First-principles data

formula & symmetry & method & result \\
\hline
Cs4AuICl2 & I4/mmm & r2SCAN+rVV10 & in-plane electron effective mass m*ab 0.74 m_0 \\
Tl2NpO2F4 & C2/m, monoclinic & r2SCAN+U & Np spin moment magnitude (with SOC) 0.75 Bohr magnetons; total spin magnetization with SOC 0.93 μB per formula unit \\
YW2MoO8 & P2/c & r2SCAN+U & Mo quadrupolar coupling constant CQ (absolute value) 4.90 MHz; highest pure quadrupole resonance frequency of molybdenum 1.44 MHz \\
Ba2EuPaO6 & P21/c & DFT-r2SCAN & Nv at 300 K 1.2e+20 cm^-3; energy offset ΔE to the next same-spin valence band 0.00 eV; energy spacing ΔE between the α- and β-spin valence-band tops 0.71 eV \\
C14H18Br4GeN2 & C2/m, monoclinic & r2SCAN+rVV10 & hull distance 139 meV/atom; crystal binding energy relative to isolated atoms 4.52 eV per atom; theoretical density 2.32 g/cc \\
Y2Ni4CuGe3 & P-4m2 & DFT-r2SCAN & germanium 4s occupation number per atom 1.4; band center ε_4s − EF of occupied Ge states -9.26 eV; germanium 4p occupation number per atom 3.2; band center ε_4p − EF of occupied Ge states -3.43 eV \\
Ba2FeS3 & Pnma, orthorhombic & r2SCAN+rVV10 & elastic stiffness C11 94.5 GPa; elastic stiffness C12 23.4 GPa; elastic stiffness C13 34.1 GPa; elastic stiffness C22 83.5 GPa; elastic stiffness C23 38.4 GPa; elastic stiffness C33 86.0 GPa \\
BaMn3(BO3)4 & R32, rhombohedral & r2SCAN+U & PDOS(EF) of barium 5d orbitals per eV per atom of Ba 0.010; PDOS(EF) of manganese 3d orbitals per eV per atom of Mn 0.40; PDOS(EF) of boron 2p orbitals per eV per atom of B 0.011; PDOS(EF) of oxygen 2p orbitals per eV per atom of O 0.11 \\